Simulation summary

## CsKHgO2 (I4mm), on the lattice of CsRbHgO2
HSE06 hybrid DFT results
theoretical direct band gap: 3.444 eV

## Ag5Pd (P-62m)
DFT (PBEsol) results
theoretical energy band gap: 0.00 eV

## B4N3P (Pm)
HSE06 hybrid DFT results
theoretical energy band gap: 1.74 eV

## ordered Ga0.8Al0.2As0.6Sb0.4 (R3m), (10-10) biaxial strain, ε = -1.2%
HISS results
theoretical energy band gap: 0.78 eV